DFT-PBEsol run on NaSmTe2 (space group R-3m, rhombohedral) finished: a-axis length = 4.495 Å, length of lattice vector c = 21.94 Å, density = 5.561 g/cm³, average nearest-neighbor distance = 3.149 Å, mean interatomic distance between sodium and its 6 nearest neighbouring atoms = 3.229 Å
SOGGA run on Cr2FeGa (space group Immm, orthorhombic) (remark: doubtful: it includes the strain energy of another functional's geometry) finished: ΔE_f = -0.07 eV atom⁻¹
DFT-PBEsol run on FeCoRuGe (space group F-43m, cubic), (1+1) SL finished: incompressibility = 228 GPa
PBEsol+DMFT run on Rh3Co (space group Pm-3m, cubic) finished: largest persistent d-electron local moment in the paramagnet = 0.757 Bohr magnetons, largest equal-time local magnetic moment of any d shell = 1.668 Bohr magnetons, quasiparticle mass enhancement factor m*/m_b = 1.560
DFT-r2SCAN run on NbRuO4 (space group Pmn2_1, orthorhombic), (2+2) SL finished: density = 6.322 g/cm³, average nearest-neighbor distance = 1.926 Å, a-axis length = 3.095 Å, lattice parameter b = 9.420 Å, length of lattice vector c = 4.648 Å, mean interatomic distance between ruthenium and its 6 nearest neighbouring atoms = 2.026 Å
PET-MAD-S 1.6 (machine-learned potential) run on Rb2AgCuTe2 (space group P-6m2, hexagonal) finished: cell volume per atom = 32.8 Å3/atom
DFT-PBEsol run on KNaTe (space group P4/nmm) finished: incompressibility = 18 GPa
DFT-r2SCAN run on Cu2Sn (space group Pnma, orthorhombic) (remark: doubtful: it includes the strain energy of another functional's geometry) finished: ΔE_f = 0.13 eV atom⁻¹
MS0 run on CrMoO4 (space group R3m, rhombohedral), (1+1) SL finished: calculated energy band gap = 0.00 eV
DFT-r2SCAN run on ordered Sc2ZnSe0.5S0.5 (space group C2/m, monoclinic), (2+2) SL finished: ΔE_f = -1.18 eV atom⁻¹
DFT (LDA) run on YSeS (space group Pmmm), 1 + 1 superlattice (remark: doubtful: the gap is so narrow that the bands may be crossed or inverted) finished: calculated energy band gap = 0.09 eV
RPA@PBEsol run on L10 CoPt (space group P4/mmm) (remark: doubtful: it includes the strain energy of another functional's geometry) finished: ΔE_f = -0.16 eV atom⁻¹
rev-vdW-DF2 run on PtWSe4 (space group R-3m, rhombohedral), (2+2) SL finished: cell volume per atom = 21.9 Å3/atom
revPBE0 run on BaCuSb (space group P6_3/mmc, hexagonal) finished: cell volume per atom = 30.0 Å3/atom
DFT-PBEsol run on ordered VSi0.5Ge0.5O2 (space group R-3m, rhombohedral), (1+1) SL finished: ΔE_f = -1.77 eV atom⁻¹
DFT-PBEsol run on IrGa2 (space group C2/m, monoclinic) finished: calculated energy band gap = 0.00 eV
DFT-r2SCAN run on V5Pt (space group Cmmm, orthorhombic) finished: density = 9.285 g/cm³, average nearest-neighbor distance = 2.559 Å, a-axis length = 4.224 Å, lattice parameter b = 9.029 Å, length of lattice vector c = 4.218 Å, mean interatomic distance between platinum and its 8 nearest neighbouring atoms = 2.618 Å
DFT-PBEsol run on SrAuZn (space group Pnma) finished: electronic DOS in a window of about ±0.4 eV centered on the Fermi energy = 0.569 states/eV per atom
DFT-PBEsol run on CdInSbSe (space group R3m, rhombohedral) finished: ΔE_f = -0.29 eV atom⁻¹
DFT-r2SCAN run on ScCo2Ga2 (space group I4/mmm, tetragonal) finished: cell volume per atom = 14.8 Å3/atom
DFT-PBEsol run on rock-salt KBr (space group Fm-3m) finished: direction-averaged optical dielectric constant = 2.617, mean long-wavelength refractive index = 1.618, n_e − n_o = 0.000 [experimental value: electronic permittivity = 2.44, refractive index = 1.53]
DFT (LDA) run on ScAlTe2 (space group P-3m1, trigonal), (4+4) SL finished: cell volume per atom = 24.3 Å3/atom
DFT (LDA) run on Ti3Sn (space group Pm-3n, cubic) (remark: doubtful: it includes the strain energy of another functional's geometry) finished: ΔE_f = -0.34 eV atom⁻¹
B3LYP run on PTeS2 (space group P1) finished: calculated energy band gap = 2.30 eV
DFT-PBEsol run on FeNiZn4CdAg (space group Pmmm, orthorhombic), (1+1) SL finished: ΔE_f = 0.04 eV atom⁻¹
PET-OMat-S (machine-learned potential) run on PtNi3 (space group P63/mmc) finished: cell volume per atom = 12.1 Å3/atom
r2SCAN+D3(BJ) run on Ge2BiAsSe2 (space group P21/m), 2 + 2 superlattice finished: density = 5.976 g/cm³, average nearest-neighbor distance = 2.464 Å, a-axis length = 6.977 Å, lattice parameter b = 4.039 Å, length of lattice vector c = 11.58 Å, conventional-cell β = 91.99 degrees
SOGGA11 run on Ce2Co2SiGeH2 (space group P4mm), 1 + 1 superlattice finished: cell volume per atom = 14.4 Å3/atom
DFT-r2SCAN run on TaTiMn4B2 (space group Amm2, orthorhombic), (1+1) SL (remark: doubtful: it includes the strain energy of another functional's geometry) finished: ΔE_f = -0.31 eV atom⁻¹
DFT-r2SCAN run on Ti6AgAu (space group Pm-3, cubic), (1+1) SL finished: cell volume per atom = 16.6 Å3/atom
DFT-PBEsol run on LaWN2 (space group P4/mmm, tetragonal) finished: ΔE_f = -1.16 eV atom⁻¹
DFT-HSE06 run on Pd2AlCu (space group Pmmm, orthorhombic), (3+3) SL finished: ΔE_f = -0.71 eV atom⁻¹